compound & space group & case & theory & result \\
\hline
scandium zirconium nitride Sc$_3$Zr$_2$N$_4$ & R$\bar{3}$m, no. 166 & (10$\bar{1}$1) slab, 8.3 Å film & r2SCAN+SOC & work function 3.7 eV \\
germanium(IV) sulfide (GeS$_2$) & P4$_2$/nmc, no. 137 & vanadium incorporated on the germanium sublattice, 1 in 8 & r2SCAN+D3(BJ) & net spin moment of the cell 1 μB; largest spin moment on one atom 0.953 μB \\
Ti$_3$B$_3$N & Cmcm, no. 63 & (001) slab, 4.5 Å film & PBEsol & work function 3.9 eV \\
iridium cobalt silicide IrCo$_3$Si$_2$ & Pmc2$_1$, no. 26 & neutral cobalt antisite on the iridium site, 24-atom cell & HSE06 & density of states within about 0.4 eV of the Fermi level 0.215 states/eV per atom; spin polarisation near the Fermi level 2.83 %; net spin moment of the cell 14.72 μB; largest spin moment on one atom 1.766 μB \\
Sc$_4$BBrCl$_4$ & C2/m, no. 12 & neutral boron antisite on the chlorine site (4-fold site), 30-atom cell & PBEsol & density of states within about 0.4 eV of the Fermi level 0.325 states/eV per atom \\
tantalum disilicide (TaSi$_2$) & P3$_1$12, no. 151 & bismuth incorporated on the silicon sublattice, 1 in 18 & r2SCAN+rVV10 & density of states within about 0.4 eV of the Fermi level 0.289 states/eV per atom \\
UCu$_2$P$_2$O$_{10}$ & C2/m, no. 12 & selenium incorporated on the oxygen sublattice (site 4 of 4), 1 in 20 & PBEsol+U & net spin moment of the cell 0.000 μB; largest spin moment on one atom 0.706 μB \\
Pd$_2$CuIn intermetallic & I4/mmm, no. 139 & (100) slab, 8.1 Å film & r²SCAN & work function 4.4 eV \\
matlockite-type PbFI & - & sheet, 1 layer & HSE06 & computed band gap 3.2 eV \\
In2AlN2As & P3m1 & neutral N vacancy (next to 4 In), 24-atom cell & LDA & density of states within about 0.4 eV of the Fermi level 0.167 states/eV per atom \\
AgHS & Aem2, no. 39 & chlorine incorporated on the sulfur sublattice, 1 in 8 & rVV10 & lattice constant a 4.204 Å; lattice constant b 8.528 Å; lattice constant c 6.183 Å; mean distance from the doped site to its nearest neighbour 2.333 Å; change in volume per atom -1.981 % \\
TaNb$_3$Ru intermetallic & Cm, no. 8 & - & HSE06 & density of states within about 0.4 eV of the Fermi level 0.549 states/eV per atom \\